Computed values

Calculations on Rb$_2$H$_2$SSe [Pm, monoclinic] with WC yield a theoretical smallest direct gap of 2.765 eV. With MACE-MPA-0 (machine-learned potential), we obtain for Al$_3$BN$_2$P$_2$ [P3m1, trigonal] a volume of 13.3 Å³/atom. With BEEF-vdW, we obtain for SrMgIn2Al [I-4m2] a resistivity times mean free path, ρλ (along c) of 47.35 10⁻¹⁶ Ω m². Calculations on HfLi$_2$Rb$_2$Se$_4$ [C222, orthorhombic] with r2SCAN yield a static dielectric constant of 8.7.